Compound & Space group & Case & Functional & Remark & Specific surface energy [J/m²] \\
\hline
HfPtSi(010) surface & P2_1/m & film thickness 3.9 Å & rev-vdW-DF2 & doubtful: it includes the strain energy of another functional's geometry & 2.42 \\
CaNi4Si6(001) surface & I-42m & film thickness 12.6 Å & HSE06 & doubtful: it includes the strain energy of another functional's geometry & 1.12 \\
BaThSb2 & R-3m & (11-20) surface, 11.5 Å film & r²SCAN+SOC & doubtful: it includes the strain energy of another functional's geometry & 0.87 \\
K2Po & Fm-3m & (111) surface, 9.6 Å film & r²SCAN+D4 & doubtful: it includes the strain energy of another functional's geometry & 0.16 \\
AuSn3Sb(010) surface & P2_1/c & film thickness 4.5 Å & HSE06 & doubtful: it includes the strain energy of another functional's geometry & 0.32 \\
ScPd2Ga(11-20) surface & P6_3/mmc & film thickness 10.6 Å & PBEsol & - & 1.53 \\
BeZn2STe2(10-10) surface & P6_3mc & film thickness 6.9 Å & r²SCAN+rVV10+SOC & doubtful: it includes the strain energy of another functional's geometry & 0.38 \\
Nb3WMo6(010) surface & P2_1/m & film thickness 4.5 Å & HSE06 & doubtful: it includes the strain energy of another functional's geometry & 3.07 \\
ScMnPt2 & I4/mmm & (100) surface, 6.1 Å film & vdW-DF & doubtful: it includes the strain energy of another functional's geometry & 1.52 \\
MgY2Se3(001) surface & I4/mmm & film thickness 8.6 Å & HSE12s & doubtful: it includes the strain energy of another functional's geometry & 0.84 \\
NbPtSi & Pnma & (010) surface, 7.6 Å film & LDA & doubtful: it includes the strain energy of another functional's geometry & 2.83 \\
Mg2Y3Sc(101) surface & P4/mmm & film thickness 7.0 Å & MACE-MPA-0 (machine-learned potential) & doubtful: the cells may differ in a second way, such as a distortion that only some of them made, so their differences needn't come from the stated change & 0.90 \\
Nb7Rh6(10-11) surface & R-3m & film thickness 8.9 Å & LDA & doubtful: it includes the strain energy of another functional's geometry & 2.99 \\
ordered CuS0.5Te0.5(110) surface & I-42d & film thickness 7.7 Å & PET-OMAD-S (machine-learned potential) & - & 0.39 \\
Ti3Fe2Ga & P4/mmm & (110) surface, 6.2 Å film & r2SCAN & - & 2.22 \\
ordered Ba0.5Ca0.5F(11-20) surface & R-3m & film thickness 10.9 Å & HSE06 & doubtful: it includes the strain energy of another functional's geometry & 0.41 \\